Sn2TiSc3N2 in P3m1, #156 / r2SCAN+D3(BJ)-ATM / enthalpy of formation: -1.40 eV/atom
AuInSb in F-43m, #216 / SevenNet-0 (machine-learned potential) / enthalpy of formation: -0.13 eV/atom
Ti2NiNaF11 in C2/m, #12 / PBE+U / enthalpy of formation: -3.36 eV/atom
Pb2Li2Se3 in C2/m, #12 / PET-MAD-S 1.6 (machine-learned potential) / enthalpy of formation: -0.97 eV/atom
GeHfO3 in R3m, #160 / DFT-r2SCAN / enthalpy of formation: -2.74 eV/atom
MgCd3S4 in P21/m / DFT-PBEsol / enthalpy of formation: -0.76 eV/atom
In4LuLa3 in P4/mmm, #123 / DFT-HSE06 (remark: doubtful: it includes the strain energy of another functional's geometry) / enthalpy of formation: -0.60 eV/atom
Mg2SOCl2 in C2, #5 / RPA@r2SCAN / enthalpy of formation: -1.78 eV/atom
Al3Ti3CN5 in P3m1, #156 / OFR2 (remark: doubtful: it includes the strain energy of another functional's geometry) / enthalpy of formation: -1.45 eV/atom
Sn2HgZnCu4Se6Te2 in Cm, #8 / PET-OMAD-S (machine-learned potential) / enthalpy of formation: -0.26 eV/atom
C2N2O in Cmce, #64 / r2SCAN+D4 / enthalpy of formation: 0.48 eV/atom
Al4RhIr3 in P2/m, #10 / DFT (LDA) (remark: doubtful: it includes the strain energy of another functional's geometry) / enthalpy of formation: -0.78 eV/atom
Rh3Ni in R-3m / DFT (LDA) / enthalpy of formation: 0.05 eV/atom
Ga2CuFe in P4/mmm, #123 / RPA@PBEsol (remark: doubtful: it includes the strain energy of another functional's geometry) / enthalpy of formation: -0.07 eV/atom
Ga2Ti5HfO2 in Amm2, #38 / optB88-vdW (remark: doubtful: it includes the strain energy of another functional's geometry) / enthalpy of formation: -1.44 eV/atom
NiMo3W2 in Cm, #8 / DFT-PBEsol / enthalpy of formation: 0.27 eV/atom
CO2 (carbon dioxide) in Pnma, #62 / DFT-PBEsol (remark: doubtful: it includes the strain energy of another functional's geometry) / enthalpy of formation: -1.25 eV/atom
Na5PO4Te in P4/nmm, #129 / DFT-PBEsol / enthalpy of formation: -1.83 eV/atom
ZrHf2SiO8 in P-42m, #111 / DFT-PBEsol / enthalpy of formation: -3.43 eV/atom
Nb5C4N in R-3m, #166 / PET-OMat-S (machine-learned potential) / enthalpy of formation: -0.61 eV/atom
Mo3SnSe2Te6 in P3m1, #156 / rev-vdW-DF2 / enthalpy of formation: -0.23 eV/atom
Ga2AuAgTe8 in P-1, #2 / DFT-PBEsol / enthalpy of formation: -0.09 eV/atom
PdSn in P21/m / DFT-HSE06 (remark: doubtful: it includes the strain energy of another functional's geometry) / enthalpy of formation: -0.58 eV/atom
Zn2Cd3Se3Te2 in Cm, #8 / DFT-r2SCAN / enthalpy of formation: -0.68 eV/atom